Simulation summary

| Formula | Theory | Remark | Work of separation into two free surfaces [J m⁻²] |
|---|---|---|---|
| Σ27 (115)[1-10] symmetric tilt grain boundary in bcc Mo | RPBE | not checked against measurements | 3.86 |
| Σ13 (320)[001] symmetric tilt grain boundary in diamond-cubic Si | hybrid DFT (HSE06) | not checked against measurements | 2.68 |
| Σ43 (335)[1-10] symmetric tilt grain boundary in fcc Ir | DFT (PBEsol) | not checked against measurements; may depend on the cell's size | 4.66 |
| Al (fcc) Σ=3 asymmetric tilt boundary, GB planes (55-1)/(117), rotation axis [1-10] | RPBE | not checked against measurements | 1.52 |
| Σ33 symmetric tilt boundary with boundary plane (441) and tilt axis [1-10] in CsCl-structured NiAl | DFT (r2SCAN) | not checked against measurements | 2.59 |
| Rh (fcc) Σ=3 asymmetric tilt boundary, GB planes (7 7 -11)/(-5 -5 13), rotation axis [1-10] | RPBE | not checked against measurements | 3.22 |
| twin boundary on the (212) plane in C11b WSi<sub>2</sub> | DFT (r2SCAN) | not checked against measurements | 3.08 |
| Σ61 (11 1 0)[001] symmetric tilt grain boundary in bcc W | DFT (PBEsol) | not checked against measurements | 6.92 |